Simulation summary

## PbPdYb [P6̄2m]
HSE06 results
DOS within ~0.4 eV of E_F: 0.438 states/eV per atom

## ZnPd₆Zr [P4/mmm]
r2SCAN results
DOS within ~0.4 eV of E_F: 0.578 states/eV per atom

## Ga₃Zn₃Hf [R3̄m], tin dopant on a gallium site (Sn_Ga), 1 of 12 replaced
r2SCAN results
DOS within ~0.4 eV of E_F: 0.235 states/eV per atom

## LaMg₂Si₂ [I4/mmm], neutral magnesium vacancy (V_Mg), 25-atom simulation cell
LDA results
DOS within ~0.4 eV of E_F: 0.503 states/eV per atom

## ZnRh₉Nb₂ [P4/mmm], neutral zinc antisite on the niobium site (Zn_Nb), 48-atom simulation cell
N12 results
DOS within ~0.4 eV of E_F: 0.934 states/eV per atom

## TiAl3-type Pd3In [I4/mmm], Cd substituting for In, 1 in 8
HSE06 results
DOS within ~0.4 eV of E_F: 0.303 states/eV per atom

## hexagonal GaTe, magnesium dopant on a tellurium site (Mg_Te), 1 of 16 replaced
rVV10 results
DOS within ~0.4 eV of E_F: 0.149 states/eV per atom

## Ga₈Co₄Y [I4/mmm]
PBEsol results
DOS within ~0.4 eV of E_F: 0.727 states/eV per atom